Calculated properties

With DFT (PBEsol), we obtain for YTaO$_{4}$ [#36] a wavenumber of the lowest-lying optical phonon at the Brillouin zone centre (negative if imaginary) of 68.95 cm⁻¹, a direction-averaged optical dielectric constant of 4.833 and a direction-averaged n(0) of 2.198. Calculations on TaCoGe [#129] (in the unit cell of ZrCoGe) with r2SCAN meta-GGA yield a wavenumber of the lowest-lying optical phonon at the Brillouin zone centre (negative if imaginary) of 74.03 cm⁻¹. Calculations on Hf$_{2}$V$_{2}$CN$_{2}$ [#44] with MACE-MPA-0 (machine-learned potential) yield a wavenumber of the lowest-lying optical phonon at the Brillouin zone centre (negative if imaginary) of 119.2 cm⁻¹. With r2SCAN meta-GGA, we obtain for Hf$_{2}$RuN [#71] a wavenumber of the lowest-lying optical phonon at the Brillouin zone centre (negative if imaginary) of 33.68 cm⁻¹. Calculations on Ba2CrSbO6 [Fm-3m] (+1.5% biaxial strain in the (111) plane, other dimensions held) with DFT (PBEsol) yield a wavenumber of the lowest-lying optical phonon at the Brillouin zone centre (negative if imaginary) of -82.71 cm⁻¹. Calculations on Hg$_{3}$Se$_{2}$Te [#156] (in the unit cell of Cd$_{3}$Se$_{2}$Te) with DFT (PBEsol) yield a wavenumber of the lowest-lying optical phonon at the Brillouin zone centre (negative if imaginary) of 13.62 cm⁻¹. With DFT (PBEsol), we obtain for In7PAs6 [R3m] a wavenumber of the lowest-lying optical phonon at the Brillouin zone centre (negative if imaginary) of 24.68 cm⁻¹. Calculations on In5P4Sb [Imm2] (-3.6% biaxial strain in the (100) plane, other dimensions held) with r2SCAN meta-GGA yield a wavenumber of the lowest-lying optical phonon at the Brillouin zone centre (negative if imaginary) of 36.60 cm⁻¹. Calculations on In$_{5}$Ga [#12] with r2SCAN meta-GGA yield a wavenumber of the lowest-lying optical phonon at the Brillouin zone centre (negative if imaginary) of 10.63 cm⁻¹. With SG4, we obtain for Ir$_{2}$Si [#189] a wavenumber of the lowest-lying optical phonon at the Brillouin zone centre (negative if imaginary) of -56.57 cm⁻¹. Calculations on Bi2Te3-type In$_{2}$Te$_{3}$ [#166] (uniaxial strain ε = -1.2% along [0001]) with r2SCAN+D3(BJ) yield a wavenumber of the lowest-lying optical phonon at the Brillouin zone centre (negative if imaginary) of -34.42 cm⁻¹. Calculations on Be$_{2}$Zn$_{3}$S$_{2}$Se$_{3}$ [#160] with DFT (PBEsol) yield a wavenumber of the lowest-lying optical phonon at the Brillouin zone centre (negative if imaginary) of 42.56 cm⁻¹. With HSE06 hybrid DFT, we obtain for Pd$_{3}$Ga [#221] a wavenumber of the lowest-lying optical phonon at the Brillouin zone centre (negative if imaginary) of 103.4 cm⁻¹. Calculations on Mo$_{6}$IrCu [#200] with MACE-MPA-0 (machine-learned potential) yield a wavenumber of the lowest-lying optical phonon at the Brillouin zone centre (negative if imaginary) of 48.11 cm⁻¹. Calculations on WAl$_{3}$ [#221] with vdW-DF3-opt2 yield a wavenumber of the lowest-lying optical phonon at the Brillouin zone centre (negative if imaginary) of 179.9 cm⁻¹. Calculations on tetragonal YC2 [I4/mmm] (+1% uniaxial strain along [110]) with DFT (PBEsol) yield a wavenumber of the lowest-lying optical phonon at the Brillouin zone centre (negative if imaginary) of 320.8 cm⁻¹. With PET-OMAD-S (machine-learned potential), we obtain for Sc3Sb2Se [Immm] (-1.2% uniaxial strain along [100]) a wavenumber of the lowest-lying optical phonon at the Brillouin zone centre (negative if imaginary) of 56.29 cm⁻¹. With r2SCAN meta-GGA, we obtain for PbCdSn2Se4 [Pmmm] (+3.38% shear strain between [100] and [010]) a wavenumber of the lowest-lying optical phonon at the Brillouin zone centre (negative if imaginary) of -52.20 cm⁻¹. With DFT (PBEsol), we obtain for Au$_{5}$In [#189] a wavenumber of the lowest-lying optical phonon at the Brillouin zone centre (negative if imaginary) of 49.34 cm⁻¹, a basal-plane resistivity due to electron-phonon scattering at 300 K of 8.898 uOhm cm, a phonon resistivity ρ$_{ph}$ parallel to c at T = 300 K of 5.820 uOhm cm, an electron-phonon interaction constant lambda of 0.366 and a mean free path of electrons at 300 K of 14.04 nm. Calculations on Ba$_{2}$PbS$_{3}$ [#164] with r2SCAN meta-GGA yield a wavenumber of the lowest-lying optical phonon at the Brillouin zone centre (negative if imaginary) of 27.80 cm⁻¹. With WC, we obtain for Mg$_{2}$Zr$_{2}$Zn [#139] a wavenumber of the lowest-lying optical phonon at the Brillouin zone centre (negative if imaginary) of 96.39 cm⁻¹. With PET-OMat-S (machine-learned potential), we obtain for ScZr$_{4}$NbSi$_{4}$ [#83] a wavenumber of the lowest-lying optical phonon at the Brillouin zone centre (negative if imaginary) of 118.2 cm⁻¹. With optPBE-vdW, we obtain for ordered Hg$_{0.6}$Mg$_{0.4}$Se [#160] a wavenumber of the lowest-lying optical phonon at the Brillouin zone centre (negative if imaginary) of 16.02 cm⁻¹. Calculations on CdY$_{4}$Se$_{7}$ [#8] (in the unit cell of MgY$_{4}$Se$_{7}$) with r2SCAN meta-GGA yield a wavenumber of the lowest-lying optical phonon at the Brillouin zone centre (negative if imaginary) of 45.33 cm⁻¹, a direction-averaged optical dielectric constant of 7.686 and a direction-averaged n(0) of 2.772.